Simulation summary

2H-WS2 in P63/mmc, (N_S–N_S) defect complex, 2H polytype, lattice fixed to experiment, defect charge 0, point group Cs by HSE06 -> mean distance from N to 3 W neighbours (for the other of the defect's two N) 2.003 Å, mean distance from N to 3 W neighbours (for one of the defect's two N) 2.003 Å